DFT results

| crystal | symmetry | system | functional | remark | result |
|---|---|---|---|---|---|
| PtP | R-3m | - | DFT (LDA) | - | DOS within ~0.2 eV of EF 0.506 states/eV per atom; avg. Fermi velocity vF 6.498 10⁵ m/s |
| VRh | Cmmm, orthorhombic | -2% biaxial strain in the (001) plane | WC | - | DOS within ~0.2 eV of EF 0.747 states/eV per atom; avg. Fermi velocity vF 2.635 10⁵ m/s |
| PtRh4 | I4/m | - | PBEsol+SOC | - | DOS within ~0.2 eV of EF 1.425 states/eV per atom |
| Ir2PtCu | P4/mmm, tetragonal | - | DFT-r2SCAN | - | DOS within ~0.2 eV of EF 1.046 states/eV per atom; avg. Fermi velocity vF 3.969 10⁵ m/s |
| Mn2NiIn3 | P4/mmm | - | DFT-PBEsol | - | DOS within ~0.2 eV of EF 0.652 states/eV per atom; spin polarisation near the Fermi level -15.13 %; largest single-site spin moment (m_max) 3.037 μB; MAE (positive for easy axis) 0.130 meV atom⁻¹; Ku 1.296 MJ/m³; orbital moment m_orb of the most strongly magnetic element 0.020 μB |
| La6CoSn2 | P-62m, hexagonal | -1.5% biaxial strain in the (0001) plane | v2-sregTM | - | DOS within ~0.2 eV of EF 1.351 states/eV per atom |
| SrZn6 | P4/mmm, tetragonal | - | MS2 | - | DOS within ~0.2 eV of EF 0.497 states/eV per atom |
| TaTiNbMo5 | I4mm | - | optPBE-vdW | - | DOS within ~0.2 eV of EF 0.678 states/eV per atom |
| Ni3S4 | C2/m | on the lattice of Ni3Se4 | DFT-PBEsol | - | DOS within ~0.2 eV of EF 0.667 states/eV per atom |
| Ti2Ag2CoCuAl2 | P-4m2, tetragonal | on the lattice of Ti2Rh2CoCuAl2 | DFT (LDA) | - | DOS within ~0.2 eV of EF 0.553 states/eV per atom |
| Ta2Ir2Al | P4/mbm, tetragonal | - | WC | - | DOS within ~0.2 eV of EF 0.509 states/eV per atom |
| NbVF6 | Fm-3m | - | DFT-r2SCAN | not the ground state | DOS within ~0.2 eV of EF 0.868 states/eV per atom; spin polarisation near the Fermi level -96.05 %; largest single-site spin moment (m_max) 2.577 μB |
| AgCu3Zn4 | P4/mmm, tetragonal | -0.75% uniaxial strain along [001] | r2SCAN+D3(BJ) | - | DOS within ~0.2 eV of EF 0.227 states/eV per atom |
| ordered FeSn0.5Si0.5 | P4/mmm, tetragonal | on the lattice of Fe2GaSi | MS-B86bl | - | DOS within ~0.2 eV of EF 0.221 states/eV per atom; avg. Fermi velocity vF 4.252 10⁵ m/s |
| Np2Rh2Sn | P4/mbm, tetragonal | - | DFT-r2SCAN | - | DOS within ~0.2 eV of EF 0.899 states/eV per atom; spin polarisation near the Fermi level 46.24 %; largest single-site spin moment (m_max) 3.569 μB |
| MgWCo4Ga2 | P4/mmm | - | DFT-r2SCAN | - | DOS within ~0.2 eV of EF 0.453 states/eV per atom; spin polarisation near the Fermi level 28.33 %; largest single-site spin moment (m_max) 0.793 μB |